Computed values

gaseous c-C4F8O, name: octafluorotetrahydrofuran by ωB97M-V//ωB97X-D3(BJ) → adiabatic ionization energy 11.78 eV
gaseous PdOBr, name: bromooxopalladium by ωB97M-V//ωB97X-D3(BJ) (remark: not checked against measurements; a ground state's spin is unsure; spin-contaminated) → adiabatic ionization energy 9.87 eV
gaseous (COF)2, name: oxalyl fluoride by r²SCAN-D4//ωB97X-D3(BJ) → adiabatic ionization energy 11.58 eV
gaseous GaCl3(AsH3), name: (arsine)trichlorogallium by r²SCAN-D4//ωB97X-D3(BJ) (remark: not checked against measurements; DFT may falsely share the charge between the ion's pieces) → adiabatic ionization energy (cation is a weakly bound complex of fragments) 9.53 eV
gaseous BMe2(NHMe), name: dimethyl(methylamino)borane by ωB97M-V//ωB97X-D3(BJ) (remark: not checked against measurements) → adiabatic ionization energy 8.97 eV
gaseous W(CO)(NO), name: carbonyl(nitrosyl)tungsten by ωB97M-V//ωB97X-D3(BJ) (remark: not checked against measurements; a ground state's spin is unsure; spin-contaminated) → adiabatic ionization energy 7.20 eV
gaseous CH3C(CH)OH by ωB97M-V//ωB97X-D3(BJ) (remark: not checked against measurements) → adiabatic ionization energy (rearranged cation) 6.98 eV
gaseous BMeF, name: fluoro(methyl)boron by B2GP-PLYP-D3(BJ)//ωB97X-D3(BJ) → adiabatic ionization energy 6.90 eV
gaseous MoCl3Br2, name: dibromotrichloromolybdenum by r²SCAN-D4//ωB97X-D3(BJ) (remark: not checked against measurements; a ground state's spin is unsure) → adiabatic ionization energy 8.70 eV
gaseous RuBr2(CO)2, name: dibromodicarbonylruthenium by PBE0-D3(BJ)//ωB97X-D3(BJ) (remark: not checked against measurements; a ground state's spin is unsure) → adiabatic ionization energy 8.98 eV
gaseous SiFClI, name: chlorofluoroiodosilyl radical by PBE0-D3(BJ)//ωB97X-D3(BJ) → adiabatic ionization energy 7.92 eV
gaseous [InF3]2, name: indium trifluoride dimer by ωB97M-V//ωB97X-D3(BJ) (remark: not checked against measurements) → adiabatic ionization energy (rearranged cation) 12.00 eV, EA (vertical) 1.72 eV, adiabatic electron affinity EA_ad (anion undergoes rearrangement) 3.04 eV, VDE of the rearranged anion 4.86 eV
gaseous Ni(NH2)2, name: diamidonickel by ωB97M-V//ωB97X-D3(BJ) (remark: not checked against measurements; a ground state's spin is unsure; spin-contaminated) → adiabatic ionization energy 8.35 eV
gaseous HCl, name: hydrogen chloride by r²SCAN-D4//ωB97X-D3(BJ) (remark: not checked against measurements) → adiabatic ionization energy 12.61 eV
gaseous CHF3, name: trifluoromethane by r²SCAN-D4//ωB97X-D3(BJ) → adiabatic ionization energy 13.06 eV
gaseous CH2CFCF2 by ωB97M-V//ωB97X-D3(BJ) (remark: not checked against measurements) → adiabatic ionization energy 8.01 eV
gaseous IrF3, name: iridium trifluoride by CCSD(T)//ωB97X-D3(BJ) (remark: not checked against measurements; a ground state's spin is unsure) → adiabatic ionization energy 10.83 eV, AEA 3.01 eV, E(neutral) − E(anion) at the anion's equilibrium geometry 3.45 eV
gaseous GeCl2(NEt2), name: dichloro(diethylamido)germanium by ωB97M-V//ωB97X-D3(BJ) (remark: not checked against measurements; the ion is at best metastable) → adiabatic ionization energy 7.22 eV
gaseous PtH, name: platinum monohydride by CCSD(T)//ωB97X-D3(BJ) (remark: not checked against measurements; includes a large, rough spin-orbit shift; the ion may have a lower form) → adiabatic ionization energy 9.39 eV
gaseous CH2OMe, name: methoxymethyl radical by B2GP-PLYP-D3(BJ)//ωB97X-D3(BJ) → adiabatic ionization energy 6.94 eV
gaseous GeH2Cl2, name: dichlorogermane by ωB97M-V//ωB97X-D3(BJ) (remark: not checked against measurements) → adiabatic ionization energy 10.90 eV, AEA 0.98 eV, E(neutral) − E(anion) at the anion's equilibrium geometry 3.01 eV
gaseous IrS3, name: iridium trisulfide by ωB97M-V//ωB97X-D3(BJ) (remark: not checked against measurements; unsure, as CCSD(T) disagrees; spin-contaminated; lacks the spin-orbit correction) → adiabatic ionization energy (rearranged cation) 8.72 eV
gaseous InMe(StBu), name: (tert-butanethiolato)(methyl)indium by ωB97M-V//ωB97X-D3(BJ) (remark: not checked against measurements) → adiabatic ionization energy 6.07 eV
gaseous NCO, name: the neutral radical of the isocyanato ligand by B2GP-PLYP-D3(BJ)//ωB97X-D3(BJ) → adiabatic ionization energy 11.71 eV, AEA 3.60 eV